Compound, Symmetry, Case, Theory, Remark, Wavenumber of the lowest-lying optical phonon at the Brillouin zone centre (negative if imaginary) [cm-1]
MgAu2SnSe3Te, Cm, -, PET-OMat-S (machine-learned potential), -, -28.94
Si, Ia-3, +1.5% uniaxial strain along [001], SG4, "doubtful: differences from other cells or methods may come from unequal k-meshes, smearings or other settings", 136.8
FeMn2Sn3, Cmmm, -, DFT-PBEsol, -, 101.3
Ag2Cl6GePb, R3, -, hybrid DFT (HSE06), -, 21.56